DFT results

When Si on W's site in amorphous Ru46W28N26 (mean over sites) is calculated with r²SCAN (remark: not checked against measurements; a learned potential made the glass; other atoms move most in some hops; some hops end in hardly any well; only 2 sites gave a value; sites were chosen for an easy hop of the host's atom), the vacancy exchange barrier with a neighboring W vacancy is 0.63 eV.